KMg3In2 (space group Immm) by r2SCAN → bare Drude plasma energy 4.11 eV, minimum Drude plasma frequency over polarization directions 2.95 eV, energy of the lowest plasmon mode 10.15 eV, percentage of solar radiation absorbed by an opaque slab 38 %, visible light transmittance of a 10 nm film 17 %, hyperbolic spectral bandwidth Δ(ħω) 0.07 eV
Al1 Cu1 Pd2 (space group Fm-3m, No. 225) by r2SCAN → bare Drude plasma energy 7.41 eV, energy of the lowest plasmon mode 15.52 eV, −ε′/ε″ (633 nm) 0.67, percentage of solar radiation absorbed by an opaque slab 30 %, visible light transmittance of a 10 nm film 39 %, average interband ε₂ between 800 and 2500 nm 14
Ga2 Ni4 Sr3 (space group C2/m, No. 12) by r2SCAN → bare Drude plasma energy 3.48 eV, minimum Drude plasma frequency over polarization directions 1.71 eV, energy of the lowest plasmon mode 11.43 eV, −ε′/ε″ (633 nm) 0.29, percentage of solar radiation absorbed by an opaque slab 41 %, visible light transmittance of a 10 nm film 36 %
Mg1 Zn4 Zr1 (space group P6/mmm, No. 191) by r2SCAN → bare Drude plasma energy 5.23 eV, minimum Drude plasma frequency over polarization directions 4.94 eV, energy of the lowest plasmon mode 14.27 eV, percentage of solar radiation absorbed by an opaque slab 47 %, visible light transmittance of a 10 nm film 24 %, hyperbolic spectral bandwidth Δ(ħω) 0.00 eV
Ca2 In1 Zn5 (space group Cmcm, No. 63) by r2SCAN → bare Drude plasma energy 4.21 eV, minimum Drude plasma frequency over polarization directions 3.17 eV, energy of the lowest plasmon mode 11.54 eV, −ε′/ε″ (633 nm) 0.73, percentage of solar radiation absorbed by an opaque slab 29 %, visible light transmittance of a 10 nm film 31 %
Ga1 Rh2 Sr2 Zn1 (space group Ibam, No. 72) by r2SCAN → bare Drude plasma energy 3.62 eV, minimum Drude plasma frequency over polarization directions 1.96 eV, energy of the lowest plasmon mode 5.64 eV, −ε′/ε″ (633 nm) 0.42, percentage of solar radiation absorbed by an opaque slab 38 %, visible light transmittance of a 10 nm film 28 %
Au2 Mg3 Y2 (space group C2/m, No. 12) by r2SCAN → bare Drude plasma energy 4.03 eV, minimum Drude plasma frequency over polarization directions 2.39 eV, energy of the lowest plasmon mode 11.98 eV, −ε′/ε″ (633 nm) 0.63, percentage of solar radiation absorbed by an opaque slab 35 %, visible light transmittance of a 10 nm film 33 %
La3 P1 (space group Pnma, No. 62) by r2SCAN+rVV10 → bare Drude plasma energy 1.93 eV, energy of the lowest plasmon mode 11.08 eV, −ε′/ε″ (633 nm) 0.48, percentage of solar radiation absorbed by an opaque slab 38 %, visible light transmittance of a 10 nm film 31 %, hyperbolic spectral bandwidth Δ(ħω) 0.00 eV
Al1 Ba1 Sn1 (space group Pnma, No. 62) by r2SCAN → bare Drude plasma energy 2.61 eV, minimum Drude plasma frequency over polarization directions 1.90 eV, energy of the lowest plasmon mode 11.06 eV, percentage of solar radiation absorbed by an opaque slab 52 %, visible light transmittance of a 10 nm film 27 %, hyperbolic spectral bandwidth Δ(ħω) 0.00 eV
Rh4AgZnGa2 (space group P4/mmm) by r2SCAN → bare Drude plasma energy 5.69 eV, energy of the lowest plasmon mode 18.46 eV, −ε′/ε″ (633 nm) 0.04, percentage of solar radiation absorbed by an opaque slab 40 %, visible light transmittance of a 10 nm film 25 %, hyperbolic spectral bandwidth Δ(ħω) 0.00 eV
Rh7Ga (space group Fm-3m) by r2SCAN → bare Drude plasma energy 7.57 eV, −ε′/ε″ (633 nm) 1.2, percentage of solar radiation absorbed by an opaque slab 20 %, visible light transmittance of a 10 nm film 15 %, average interband ε₂ between 800 and 2500 nm 60
Mg4 Ni1 Sb1 (space group Immm, No. 71) by r2SCAN → bare Drude plasma energy 3.87 eV, minimum Drude plasma frequency over polarization directions 2.95 eV, energy of the lowest plasmon mode 12.72 eV, −ε′/ε″ (633 nm) 0.11, percentage of solar radiation absorbed by an opaque slab 40 %, visible light transmittance of a 10 nm film 18 %
As8 Ni3 Zr4 (space group P-4m2, No. 115) by r2SCAN → bare Drude plasma energy 4.01 eV, minimum Drude plasma frequency over polarization directions 1.95 eV, energy of the lowest plasmon mode 18.99 eV, −ε′/ε″ (633 nm) 0.16, percentage of solar radiation absorbed by an opaque slab 39 %, visible light transmittance of a 10 nm film 22 %
Pt5 Rh5 W2 (space group C2/m, No. 12) by r2SCAN → bare Drude plasma energy 3.41 eV, minimum Drude plasma frequency over polarization directions 2.99 eV, −ε′/ε″ (633 nm) 0.17, percentage of solar radiation absorbed by an opaque slab 29 %, visible light transmittance of a 10 nm film 8 %, hyperbolic spectral bandwidth Δ(ħω) 0.00 eV
Hg3 S2 Tl4 (space group C2/m, No. 12) by r2SCAN+rVV10 → bare Drude plasma energy 1.57 eV, minimum Drude plasma frequency over polarization directions 1.39 eV, energy of the lowest plasmon mode 10.98 eV, interband absorption edge 0.69 eV, percentage of solar radiation absorbed by an opaque slab 55 %, visible light transmittance of a 10 nm film 24 %
Rh6 Sc5 Ti1 (space group Cmmm, No. 65) by r2SCAN → bare Drude plasma energy 4.22 eV, minimum Drude plasma frequency over polarization directions 4.00 eV, energy of the lowest plasmon mode 10.96 eV, −ε′/ε″ (633 nm) 0.29, percentage of solar radiation absorbed by an opaque slab 44 %, visible light transmittance of a 10 nm film 39 %